| Formula | Space group | Method | Highest polar LO phonon frequency [cm-1] |
|---|---|---|---|
| K2CoS2 (potassium cobalt sulfide) | #72 | r2SCAN+rVV10 and HSE06 | 337 |
| CoW2Cl10 | Cc | r2SCAN+U+rVV10 and HSE06 | 387 |
| In3SeF7 | #156 | r2SCAN and r2SCAN+rVV10 | 519 |
| SrCaMgF6 (strontium calcium magnesium fluoride) | #163 | r2SCAN | 528 |
| Gd2HfO5 (gadolinium hafnium oxide) | #15 | r2SCAN and HSE06 | 691 |
| Cs2Ag2ZrTe4 | C222 | r2SCAN and r2SCAN+rVV10 | 237 |
| MgFeGaO4 | Imma | r2SCAN+U and HSE06 | 700 |
| YMn3(BO3)4 | R3 | r2SCAN+U and HSE06 | 1457 |
| cubic potassium trifluorozincate | - | r2SCAN | 497 |
| BaNi2(AsO4)2 | #148 | r2SCAN+U and HSE06 | 908 |
| In2Sn2O7 | Fd-3m | r2SCAN | 716 |
| AgTaO2F2 | P21/m | r2SCAN | 918 |
| Ba3HoRu2O9 (barium holmium ruthenium oxide) | #194 | r2SCAN and HSE06 | 735 |
| HgCdO2 (mercury cadmium oxide) | #12 | r2SCAN | 701 |
| palladium dioxide | #164 | r2SCAN and r2SCAN+rVV10 | 638 |
| BaMn2(PO4)2 | #148 | r2SCAN+U and HSE06 | 1175 |
| K2Mn(SeO4)2·2H2O | #2 | r2SCAN+U and HSE06 | 3579 |
| Sr2ZnSbAs | #36 | r2SCAN and r2SCAN+rVV10 | 199 |
| TiNbSbO6 | #2 | r2SCAN | 896 |
| magnesium orthostannate | #91 | r2SCAN | 718 |
| BaMo2(P2O7)2 | #15 | r2SCAN+U and HSE06 | 1244 |
| SrCaMgAsP | #36 | r2SCAN and r2SCAN+rVV10 | 376 |
| MgSiAsP | #9 | r2SCAN | 498 |
| Ba2ScGaTe5 (barium scandium gallium telluride) | #36 | r2SCAN and r2SCAN+rVV10 | 240 |
| NiGeIrO6 | P-31c | r2SCAN+U and HSE06 | 706 |
| ZnVSF5 | #2 | r2SCAN+U and PBEsol+U | 694 |
| FeGe4P4 | #1 | r2SCAN | 420 |
| copper(I) tetrachloroaluminate | #112 | r2SCAN | 511 |
| NaLuCl4 (sodium lutetium chloride) | #60 | r2SCAN and r2SCAN+rVV10 | 305 |
| MnVF5 (manganese vanadium fluoride) | #15 | r2SCAN+U and HSE06 | 707 |
| KNdTe4 (potassium neodymium telluride) | #125 | r2SCAN and r2SCAN+rVV10 | 173 |
| K2ZnCr4O14·2H2O | #2 | r2SCAN | 3554 |